Calculations on an O atom (bonded to 1 In and 2 Ga at 1.86 to 2.15 Å) in a-InGaO (In:Ga = 1:5) (defect-free, melt-quenched sample 7) with LAK on r2SCAN geometries (remark: such values missed their lab check; a learned potential made the glass) yield a ¹⁷O NMR quadrupolar coupling parameter C_Q of 5.83 MHz. Calculations on an O atom (bonded to 3 Ga; 2.80 Å from the defect) at an O vacancy holding one H (charge -1; as H on metal; the missing O was bonded to 3 Ga; nearest metals Ga at 1.7 Å, Ga at 1.7 Å, Ga at 2.0 Å, Ga at 3.3 Å and Ga at 3.3 Å) in amorphous form of Ga$_{2}$O$_{3}$ with HSE06 on r2SCAN geometries (remark: such values missed their lab check; a learned potential made the glass; metals trap two of the electrons) yield a ¹⁷O NMR quadrupolar coupling parameter C_Q of 3.72 MHz.